Compound, Space group, Case, Functional, D(E) averaged from about 0.2 eV below to about 0.2 eV above E_F [states/eV per atom]
ScGaAl2P4, P4/mmm, "(110) surface, 10.3 Å film", r²SCAN, 0.278